Simulation summary

Q: What does transition-state theory on r²SCAN+rVV10 give for the reaction MoCl5 → MoCl4* + Cl* at a full inhibitor layer of methanesulfonic acid (bound by MeSO3H → CH3SO3* + ½ H2; 5.9 per nm²) on clean (110) surface of molybdenum (A = 1.54 nm², P = 10 Pa) (remark: not checked against measurements; each molecule is taken to wait as the bound ion; the adsorbed precursor is ionized, so this holds only at about one per cell; the inhibitors move aside, over an unknown barrier; the product can fall back, so it assumes a further step that takes 1 s; with estimated vibrations)?
A: The log₁₀ of the net reaction rate per surface site (s⁻¹) at 250 °C, side reactions ignored is -15.8, the log₁₀ of the net reaction rate per surface site (s⁻¹) at 400 °C, side reactions ignored is -14.8 and the log₁₀ of the net reaction rate per surface site (s⁻¹) at 550 °C, side reactions ignored is -14.7.

Q: What does transition-state theory on ωB97M-V//r²SCAN+rVV10 give for the reaction [CHO2]* + HfCp(NMe2)3 → NMe2* + [CHO2]Hf(C5H5)(NMe2)2 (HfCp(NMe2)3 = (cyclopentadienyl)tris(dimethylamido)hafnium) at a full inhibitor layer of HCOOH (bound by HCOOH + OH* → CHO2* + H2O; 4.1 per nm²) on amorphous SiO2 with 4.1 OH per nm² (1.45 nm² cell, gas at 10 Pa) (remark: not checked against measurements; one patch of a glass that a learned potential made; the slab has a lower form; with estimated vibrations)?
A: The log₁₀ of the net reaction rate per surface site (s⁻¹) at 150 °C, side reactions ignored is -13.7, the log₁₀ of the net reaction rate per surface site (s⁻¹) at 250 °C, side reactions ignored is -12.2 and the log₁₀ of the net reaction rate per surface site (s⁻¹) at 350 °C, side reactions ignored is -11.2.

Q: What does transition-state theory on HSE06-D3(BJ)//r²SCAN+rVV10 give for the reaction N-H* + HfCp(OMe)3 → N-Hf(C5H5)(OMe)2* + MeOH (HfCp(OMe)3 = (cyclopentadienyl)trimethoxohafnium) at a full inhibitor layer of acetic acid (bound by AcOH + NH2* → C2H3O2* + NH3; 4.3 per nm²) on amorphous Si₃N₄ with surface densities of 4.3 NH₂ and 4.3 NH per nm² (A = 1.16 nm², P = 10 Pa) (remark: not checked against measurements; its edge-sharing tetrahedra may be unusually reactive; one patch of a glass that a learned potential made; the slab has a lower form; with estimated vibrations)?
A: The log₁₀ of the net reaction rate per surface site (s⁻¹) at 150 °C, side reactions ignored is -16.5, the log₁₀ of the net reaction rate per surface site (s⁻¹) at 250 °C, side reactions ignored is -14.7 and the log₁₀ of the net reaction rate per surface site (s⁻¹) at 350 °C, side reactions ignored is -13.5.

Task: estimate the transition-state theory on rev-vdW-DF2//r²SCAN+rVV10 result for the reaction Mo(CO)6 → Mo(CO)5* + CO on amorphous MoO3 with 4.1 OH per nm² (a model of molybdenum's native oxide) (1.46 nm² cell, gas at 10 Pa) (remark: this method missed its lab check on sticking probabilities; from a constrained structure, not a true saddle; one patch of a glass that a learned potential made; with estimated vibrations).
Answer: log₁₀ of the net reaction rate per surface site (s⁻¹) at 150 °C, side reactions ignored -10.7, log₁₀ of the net reaction rate per surface site (s⁻¹) at 250 °C, side reactions ignored -8.7, log₁₀ of the net reaction rate per surface site (s⁻¹) at 350 °C, side reactions ignored -7.3 and log₁₀ of the net reaction rate per surface site (s⁻¹) at 450 °C, side reactions ignored -6.3